Computed values

| Formula | Space group | Case | Functional | Result |
|---|---|---|---|---|
| W₂NbTaS₈ | P1, triclinic | Mo_W defect (site 2 of 2), 1 of 4 replaced | GFN1-xTB (tight binding) | electronic DOS in a window of about ±0.4 eV centered on the Fermi energy 0.604 states/eV per atom |
| Rh₂SbSe₈ | P-1, triclinic | - | DFT (PBE) | electronic DOS in a window of about ±0.4 eV centered on the Fermi energy 0.394 states/eV per atom; arithmetic mean of the Voigt and Reuss shear moduli 28.14 GPa; isotropic Young's modulus in the Voigt–Reuss–Hill (VRH) scheme 72.13 GPa; maximum zone-centre vibrational frequency of the computational cell 227.5 cm^-1; Poisson's ratio (Voigt–Reuss–Hill average) 0.282; polycrystalline P-wave velocity 3.814 km/s |
| A15 IrV₃ | - | - | DFT-LDA | electronic DOS in a window of about ±0.4 eV centered on the Fermi energy 0.793 states/eV per atom |
| Mg₄BaSi₃ | P4/mmm, tetragonal | V_Ba⁰ defect, calculated in a cell of 32 atoms | vdW-DF | electronic DOS in a window of about ±0.4 eV centered on the Fermi energy 0.214 states/eV per atom |